Calculated properties

Be₂Ge₂PSbAs₂ (P1, #1) by DFT (PBEsol) => V/N 20.2 A^3/atom
Al₃GaPSb₃ (Pm, #6) by PET-OMat-S (machine-learned potential) => incompressibility 52 GPa